Computed values

Q: What does r²SCAN+rVV10 give for Rb₄KAgTe₂H₂ (I4/mmm) (remark: doubtful: the cell and its end members may not have kept one structure)?
A: The mixing energy relative to Rb₂KTeH and Rb₂AgTeH in the P4/mmm structure is -47.01 meV per atom.